formula  symmetry  case  functional  remark  result
NiCaH3BP2O10  C2/c, #15  (10-1) facet, terminated by O (out of 3 O), with PO, H, 2 O (out of 3 O) and O beneath, from the bulk band edges  r2SCAN+U  -  valence band maximum below the vacuum level 9.7 eV
SiSe  C2  -  r2SCAN+rVV10  -  average volume per atom 26 Å^3/atom
ErNaO2  C2/c, #15  -  r2SCAN with HSE06 band edges  -  p-type doping limit above the VBM 0.94 eV; n-type doping limit below the CBM 1.16 eV
NbLi3O4  P2/c, #13  Mg atom occupying a Li lattice site (MgLi), site 2e at 0 0.63 0.25  r2SCAN with HSE06 band edges  -  number of unpaired spins in charge state +1 0.00; number of unpaired spins in charge state 0 1; number of unpaired spins in charge state -1 0.00
CoP3  Im-3  (100) surface, ending in P over P and Co  r2SCAN meta-GGA  -  E_vac − E_F 5.4 eV
NbCu2KSe4  Ama2, #40  Cu-on-Nb antisite (CuNb)  r2SCAN+rVV10 with HSE06 band edges  -  number of unpaired spins in charge state -2 2; number of unpaired spins in charge state -3 1
In5AgLa  P4/mmm, #123  (112) facet, terminated by 2 In, with LaAgIn beneath  r2SCAN meta-GGA  -  surface formation energy 0.6 J/m²
HgBeSe2  I-42d  Se vacancy, in the growth that favours it most  r2SCAN with HSE06 band edges  -  charge-state +2 formation energy (E_F at the VB maximum) -0.06 eV; charge-state 0 formation energy (E_F at the VB maximum) 1.39 eV; charge-state -1 formation energy (E_F at the VB maximum) 3.30 eV; charge-state -2 formation energy (E_F at the VB maximum) 4.96 eV
Ag3O4  P21/c, #14  -  r2SCAN meta-GGA  -  magnetization M 0.1 μB per atom
Ti7Zr5O24  Pc, #7  vacancy on the Ti sublattice (VTi), site 2a at 0.35 0.08 0.75  HSE06 hybrid DFT  -  (+4/+3) transition level above the valence band 0.67 eV; (+4/+3) transition level below the conduction band 4.17 eV; (+1/0) donor level above the valence band 1.52 eV; (+1/0) donor level below the conduction band 3.32 eV; (0/-4) transition level above the valence band 1.94 eV; (0/-4) transition level below the conduction band 2.89 eV
YCo2B2  I4/mmm  (103) surface, ending in Co over B  r2SCAN meta-GGA  -  E_vac − E_F 3.9 eV
Rh3VTi4  I4/mmm, #139  (101) facet, terminated by a half-occupied layer of Rh, with Ti, Rh, Ti and Rh beneath  r2SCAN meta-GGA  -  E_vac − E_F 4.1 eV
YSi3N5  P212121, #19  N-on-Si antisite (NSi), site 4a at 0.03 0.66 0.84  DD-RSH-CAM  further charges may be stable  (+1/0) donor level above the valence band 2.54 eV; (+1/0) donor level below the conduction band 3.36 eV; (0/-1) acceptor level above the valence band 3.57 eV; (0/-1) acceptor level below the conduction band 2.33 eV
SnPtS  Pca21, #29  (100) facet, SnS-terminated, with Pt beneath, from the bulk band edges  HSE06 hybrid DFT  -  EA 4.4 eV
SnPt2Ti2Si  Pm, #6  As atom occupying a Si lattice site (AsSi), site 1b at 0.62 0.5 0.37, in the growth that favours it most  r2SCAN with HSE06 band edges  further charges may be stable  ΔH_f (E_F = E_VBM + E_g/2) 0.03 eV
Sb2S3  C2/m, #12  Sb-on-S antisite (SbS), site 4i at 0.43 0 0.15, in the growth that favours it most  r2SCAN+rVV10 with HSE06 band edges  -  charge-state +1 formation energy (E_F at the VB maximum) -0.62 eV; charge-state 0 formation energy (E_F at the VB maximum) 0.80 eV; charge-state -1 formation energy (E_F at the VB maximum) 1.91 eV
Y4Si2O7S3  I41/amd  S on O's site, site 8e at 0 0.25 0.15  r2SCAN with HSE06 band edges  -  (0/-2) transition level above the valence band 3.35 eV; (0/-2) transition level below the conduction band 0.18 eV
HfSiO4  I41/amd  vacancy of O next to a vacancy of Si  PBE0  the host may rearrange around v_O–v_Si(-4); v_O–v_Si(-4) may not be converged; v_O–v_Si can rearrange into a lower defect  (-3/-4) transition level above the valence band 7.28 eV
CaCu5-type Ni5Y  -  (10-11) facet, terminated by a half-occupied layer of Ni, with Ni and Ni beneath and, on the other side, terminated by a half-occupied layer of Ni, with YNi2 beneath  r2SCAN meta-GGA  -  averaged surface energy E_surf 2.18 J/m²; average tensile surface stress (τ_11 + τ_22)/2 1.5 N/m
Hf3O3N2  Cm  Ce on Hf's site, site 2a at 0.06 0 0.69  r2SCAN with HSE06 band edges  -  (-3/-4) transition level above the valence band 4.48 eV; (-3/-4) transition level below the conduction band 0.07 eV
CdHgMg2S4  I-42m, #121  vacancy on the S sublattice (VS)  DD-RSH-CAM  further charges may be stable  (+2/0) transition level above the valence band 1.89 eV; (+2/0) transition level below the conduction band 1.39 eV
zircon-type ZrSiO4  -  Al–N defect pair (AlSi–NO)  HSE06 hybrid DFT  Al_Si–N_O(+6) has rearranged away from the named sites; Al_Si–N_O(+6) may not be converged; Al_Si–N_O(+4) has rearranged away from the named sites  (+6/+4) transition level above the valence band 0.95 eV; (+6/+4) transition level below the conduction band 5.51 eV
B2O3-II  -  vacancy on the O sublattice (VO), site 4a at 0 0.25 0.93  DD-RSH-CAM  further charges may be stable  (+2/0) transition level above the valence band 5.48 eV; (+2/0) transition level below the conduction band 7.48 eV; (0/-1) acceptor level above the valence band 8.64 eV; (0/-1) acceptor level below the conduction band 4.32 eV
orthorhombic Cr2B  -  dilute O atom occupying a B lattice site (OB)  r2SCAN meta-GGA  -  dissolution energy at saturation 3.92 eV; volume difference relative to the pure host 11.8 Å³ per solute atom
Ag2SeO3  P21/c, #14  vacancy on the Ag sublattice (VAg), site 4e at 0.22 0.75 0.1  r2SCAN with HSE06 band edges  further charges may be stable  (0/-1) acceptor level above the valence band 0.84 eV; (0/-1) acceptor level below the conduction band 2.51 eV
Ti3Bi6TeO18  P1, #1  N atom occupying an O lattice site (NO), site 1a at 0.39 0.36 0.41, in the growth that favours it most  r2SCAN with HSE06 band edges  -  charge-state +1 formation energy (E_F at the VB maximum) 3.14 eV; charge-state 0 formation energy (E_F at the VB maximum) 4.30 eV; charge-state -1 formation energy (E_F at the VB maximum) 5.76 eV
hexagonal NiSe  -  (10-10) facet, Se-terminated, with 2 Ni beneath, from the bulk band edges  HSE06 hybrid DFT  -  EA 4.7 eV
ThRh4B4  P42/nmc  (001) surface, ending in Th over Rh2B2  r2SCAN meta-GGA  -  E_vac − E_F 2.1 eV
Li3BO3  P21/c, #14  F atom occupying an O lattice site (FO), site 4e at 0.47 0.14 0.4  r2SCAN with HSE06 band edges  -  emission linewidth at room temperature for hole capture by the -1 charge state 1.13 eV
Rh3PrC  Pm-3m, #221  (111) facet, terminated by a half-occupied layer of C, with PrRh3 beneath  r2SCAN meta-GGA  -  tensile surface stress τ averaged over in-plane directions 2.3 N/m
Zr2Ta3Ir  P63/mmc  (10-11) surface, ending in half a plane of Ir over Ta  r2SCAN meta-GGA  -  tensile surface stress τ averaged over in-plane directions 2.5 N/m
monoclinic HfO2  -  P hopping between interstitial positions, net charge +5  r2SCAN meta-GGA  -  migration barrier in the (1 0 0) plane 2.34 eV; activation barrier for 3D migration (upper bound) 3.40 eV